DFT results

crystal, case, method, remark, harmonic wavenumber of the lowest mode in the band [1/cm], ν̃_harm of the band's highest-wavenumber component [1/cm]
α-cristobalite SiO2(101) with 4.9 single silanols per nm², "band of the symmetric C-H stretch of CH3 bonded to O (3 modes per cell) at the reacting site before the step O-Hf(OMe)3* → O-HfH(OMe)2* + H2C=O (earlier: Hf(OMe)4 monomer binds at O-H and loses OMe as MeOH), 1.6 nm² cell", r2SCAN+rVV10, such values missed their lab check in r2SCAN+rVV10, 2985, 2991